Calculated properties

Within GFN1-xTB (tight binding), Mo4S4Se3Te in P3m1 (remark: doubtful: it relaxed to a cell whose proportions differ from the given one's by over 8%) is found to have a me* of 0.85 m_e.

Within TASK, antifluorite Li₂Te is found to have a me* of 0.35 m_e.

Within PBE, tetragonal AlCdS₄Sb in I4̄ is found to have a me* of 0.48 m_e.

orthorhombic GeMgSb₂ in Pna2₁ (+1% biaxial (001) strain at constant perpendicular cell length) was studied in PBEsol, where its me* equals 0.04 m_e.

cubic ClCsO₄ was studied in r2SCAN, where its me* equals 0.56 m_e.

SiO2 in Ima2 (+1% biaxial strain in the (001) plane) was studied in PBEsol, where its me* equals 0.60 m_e. As measured, SiO2 (amorphous) has an electron mass of 0.5 m_e (film, tunnelling effective mass, thermally grown thin oxide, Fowler-Nordheim tunnelling).

Within LAK, orthorhombic Hf₂O₉Pb₃Zr in Cmmm (remark: doubtful) is found to have a me* of 0.31 m_e.

trigonal AlGaPSb in P3m1 was studied in PBE (remark: doubtful: the gap is so narrow that the bands may be inverted), where its me* equals 0.18 m_e.

trigonal Ge₂Sc₂Te₅ in P3̄m1 was studied in GLLB-SC, where its me* equals 0.48 m_e.

Within AM05, cubic CsGeI₃ in Pm3̄m is found to have a me* of 0.08 m_e.

Within mBJ, monoclinic S₃SeZn₄ in Pm (+0.75% axial strain in the [001] direction) is found to have a me* of 0.25 m_e.

tetragonal O₈Pb₂TeW in I4̄ was studied in LAK, where its me* equals 1.34 m_e.

Within LDA, cubic AlF₃ in Pm3̄m (-3% biaxial strain parallel to (001)) is found to have a me* of 0.57 m_e.

tetragonal BiO₂TeY in I4mm was studied in r2SCAN, where its me* equals 0.21 m_e.

Within LDA, NaBiTi2O6 in P4mm (+1% biaxial strain in the (001) plane) (remark: doubtful) is found to have a me* of 0.78 m_e.

Within LDA, trigonal B₃GaN₂P₂ in P3m1 (keeping the AlB₃N₂P₂ lattice) is found to have a me* of 0.32 m_e.

Within LDA, tetragonal Ge₃Si₂Sn in I4̄m2 (remark: doubtful: the gap is so narrow that the bands may be inverted) is found to have a me* of 0.16 m_e.

trigonal AsGa₂P in P3m1 was studied in r2SCAN, where its me* equals 0.19 m_e.

rhombohedral LiO₆RbTa₂ in R32 (at 5 gigapascals) was studied in PBEsol, where its me* equals 0.46 m_e.

Ga5PAs4 in R3m was studied in PBE, where its me* equals 0.03 m_e.

cubic Br₃ClK₄ in Im3̄m was studied in LDA, where its me* equals 0.33 m_e.

Within PBE, monoclinic GeN₄Si₂ in P2₁/m (+1% [001] uniaxial strain, lateral dimensions fixed) is found to have a me* of 0.42 m_e.

rhombohedral GeSi₉ in R3m (+2% axial strain in the [11̄00] direction) was studied in r2SCAN (remark: doubtful: the k-points may have missed a band edge, or a crossing of bands), where its me* equals 0.29 m_e.

Within optB86b-vdW, AuHO in Aem2 (-1.6% biaxial strain in the (100) plane) (remark: doubtful: the gap is so narrow that the bands may be inverted) is found to have a me* of 0.67 m_e.

Within LDA, hexagonal AlGaIn₂O₆ in P6̄m2 (+0.8% axial strain in the [0001] direction) is found to have a me* of 0.22 m_e.

rhombohedral Al₂AsP in R3m was studied in r2SCAN+D3(BJ), where its me* equals 0.32 m_e.

trigonal GeSi₅ in P3m1 (+2% axial strain in the [0001] direction) was studied in PBE, where its me* equals 0.27 m_e.

monoclinic LaLuO₈Ta₂ in P2 (keeping the YLuTa₂O₈ lattice) was studied in PBE (remark: doubtful), where its me* equals 1.81 m_e.

orthorhombic Bi₄BrCl₃O₄ in Amm2 (+3% biaxial (001) strain at constant perpendicular cell length) was studied in PBE+D3(BJ), where its me* equals 0.39 m_e.

Be3CdS2Te2 in R3m was studied in r2SCAN, where its me* equals 0.30 m_e.

orthorhombic HfO₈Sn₃ in C222 was studied in PBEsol, where its me* equals 0.32 m_e.

cubic AuRb in Pm3̄m was studied in PBE, where its me* equals 0.27 m_e.